| crystal | symmetry | system | theory | remark | result |
|---|---|---|---|---|---|
| Li<sub>2</sub>Ca<sub>3</sub>Zn<sub>2</sub>P<sub>4</sub> | C2/m | - | DFT-HSE06 | - | calculated band-gap energy 1.4 eV |
| NaScTiO4 | Pmc21 | - | DFT-HSE06 | - | calculated E<sub>g</sub> (direct) 4.29 eV |
| SrGeSe2 | Pmc21 | - | an optimally tuned hybrid (PBE-based, with a spin-orbit correction) | - | calculated direct–fundamental bandgap difference (optimally tuned hybrid functional) 0.02 eV |
| YTiSi | P4/nmm | - | r²SCAN+rVV10 | - | maximum magnetic moment on an individual atom 0.69 Bohr magnetons; J<sub>s</sub> 0.09 T; magnitude of the spin polarisation P at the Fermi energy 31 %; energy of the lowest non-ferromagnetic order relative to the ferromagnetic state 39 meV per magnetic atom |
| GeSeS | P2<sub>1</sub>/c | - | DFT-r2SCAN | - | incompressibility 12 GPa |
| Hf<sub>4</sub>ZrN<sub>5</sub> | I4/m | (0 0 1) surface plane | DFT-r2SCAN | on (001), with the saddle 0.50 eV below the gas | dissociative adsorption barrier of gas-phase H<sub>2</sub>O (r2SCAN) 0.00 eV |
| ScAlGe | Cmcm | (100) surface | DFT-r2SCAN | on (100), C next to Sc, H to Ge and Sc | dissociative adsorption barrier of gas-phase CH<sub>4</sub> (r2SCAN) 1.12 eV; DFT-r2SCAN reaction barrier for CH<sub>4</sub> dissociation from the adsorbed molecular precursor 1.34 eV; r2SCAN transition-state energy for CH<sub>4</sub> dissociation 1.12 eV |
| Sr<sub>2</sub>MgTi<sub>3</sub>O<sub>9</sub> | P4/mmm | - | r²SCAN+rVV10 | - | conduction-band density of states effective mass 1.67 mₑ; hole DOS mass 5.68 mₑ; smallest splitting between the lowest and next conduction bands near the conduction band minimum 0.00 eV; minimum directional electron effective mass 0.54 mₑ; maximum directional electron effective mass 1.36 mₑ; energy of the lowest opposite-spin conduction state above the conduction band minimum 0.00 eV |
| MgCo<sub>6</sub>P<sub>4</sub> | P-6m2 | - | DFT-r2SCAN | - | formation enthalpy -0.5 eV per atom |
| B20 cobalt monosilicide | P2<sub>1</sub>3 | interstitial C | DFT-r2SCAN | - | binding energy of a single interstitial C atom -4.47 eV; volume change on inserting one C atom 11.1 Å3; M<sub>tot</sub>(host cell + one C atom) − M<sub>tot</sub>(host cell) 0.00 Bohr magnetons |
| ReGe2 | Pnma | (100) surface | DFT-r2SCAN | - | surface energy 0.9 J m⁻² |
| Pt<sub>3</sub>Si | C2/m | (1 1 0) surface plane | DFT-r2SCAN | - | ΔE<sub>ads</sub> of undissociated H<sub>2</sub>O at the r²SCAN level -0.47 eV |
| BiInS<sub>2</sub> | P-1 | - | DFT-r2SCAN | - | rigidity modulus 12 GPa; Young's modulus 31 GPa |
| LiLuW<sub>2</sub>O<sub>8</sub> | P2/c | - | DD-r²SCANH with spin-orbit coupling | - | excess of the smallest direct bandgap over the fundamental bandgap at the DD-r2SCANH level 0.12 eV |
| CaBe<sub>2</sub>P<sub>2</sub> | P-3m1 | - | DFT-HSE06 | - | average volume per atom 16 A^3/atom |
| La4InSb2 | I-42d | (310) surface | r²SCAN+rVV10 | - | surface energy 1.0 J m⁻² |